Computed values

Calculations on Ag at the Hf position (Ag_Hf) in monoclinic hafnium dioxide (net spin 1 μB at charge 0 and 0 μB at charge -1) with HSE06 hybrid DFT (remark: one charge is never the lowest (negative U); the host also self-traps holes; such energies were too low in their lab check) yield a vertical optical transition energy for hole ionization at q = 0 of 2.57 eV.